DFT-PBE predicts that Sb2Sn3 (Pn-3m) (constrained to the Zn3Sb2 lattice) has a calculated bandgap energy of 0.00 eV. In experiments on unstrained Sb2Sn3 (phase not stated), the band gap is 0 eV (a metal, no gap).

CHGNet 0.3.0 (machine-learned potential) predicts that CoF6K2Pt (P4/mmm) has a wavenumber of the lowest-lying optical phonon at the Brillouin zone centre (negative if imaginary) of -169.2 1/cm.

SevenNet-0 (machine-learned potential) gives Mn2PdPt (Pmmm) (remark: not the ground state) a G_VRH of 38.51 GPa, an E_VRH of 107.4 GPa, a ν_VRH of 0.394, a vL (polycrystal) of 4.432 km/s, a transverse elastic wave velocity in the polycrystal of 1.853 km/s and a Debye characteristic temperature from elastic data of 251.8 K.

LAK predicts that anti-CdI2-type dititanium oxide (pressurized to 2 GPa) has a near-Fermi-level density of states (DOS, window half-width ≈ 0.2 eV) of 0.315 states/eV per atom and an average Fermi velocity of 4.195 10⁵ m/s.

revPBE gives lonsdaleite silicon a bulk elastic modulus of 86 GPa. When Si (Fd-3m) is measured, the bulk modulus is 99 GPa (experimental reference value).

rSCAN predicts that PbCdSe2 (P3m1) has a calculated minimum direct band gap of 1.872 eV.

DFT-PBEsol gives BiCl9Rb3Sb (P3m1) a hole effective mass (harmonic mean over directions) of 1.150 m_e.

DFT-PBEsol predicts that Zn5S2Se2Te (I-4m2) has a unit-cell edge length a of 3.984 Å, a unit cell dimension c of 27.86 Å, a ρ_calc of 5.082 g cm⁻³, an average nearest-neighbour interatomic distance of 2.411 Å, a d_min(Se–first shell) of 2.441 Å and a longest Se–neighbour distance in the first coordination sphere of 2.442 Å.

DFT-PBE gives AsMg2Mn2 (Fmm2) a magnetization M of 1.11 μB per atom.

DFT-PBEsol gives ordered Ta1.5Nb0.5S5 (P4mm) (remark: doubtful: it includes the strain energy of another functional's geometry) an E_form of -0.49 eV per atom.

DFT-PBE predicts that AgInO6Zr2 (I-42m) has a hole effective mass (harmonic mean over directions) of 2.337 m_e.

DFT-PBE predicts that O5TiW (Amm2) has a unit-cell edge length a of 3.780 Å, a length of lattice vector b of 3.814 Å, a unit cell dimension c of 12.84 Å, a ρ_calc of 5.591 g cm⁻³, an average nearest-neighbour interatomic distance of 1.890 Å and a d_min(O–first shell) of 1.811 Å.

rSCAN gives LiO6Pb2Re (Fm-3m) a hole effective mass (harmonic mean over directions) of 0.483 m_e.

DFT-PBEsol predicts that lithium bismuthate (R3c) has a ρ_calc of 7.531 g cm⁻³, an average nearest-neighbour interatomic distance of 2.027 Å, a unit-cell edge length a of 5.324 Å, a unit cell dimension c of 14.23 Å and an average distance from the Bi site to its 6 nearest neighbors of 2.126 Å.

DFT-PBE gives CaCeO7Zr2 (Imma) (+3% biaxial (100) strain at constant perpendicular cell length) an average nearest-neighbour interatomic distance of 2.176 Å, a d_min(Ce–first shell) of 2.278 Å and a longest Ce–neighbour distance in the first coordination sphere of 2.678 Å.

DFT-PBEsol predicts that Cs2TiF6 (P-3m1) (+1.5% biaxial strain in the (0001) plane, other dimensions held) (remark: without LO-TO splitting) has a top zone-centre optical mode of 573 1/cm.